Computed values

MS-PBEl gives monoclinic Ba4AgAu3Sb4 in C2, #5 (remark: doubtful: it includes the strain energy of another functional's geometry) an energy of mixing from BaAgSb and BaAuSb in the I41md structure of 1.133 meV/atom.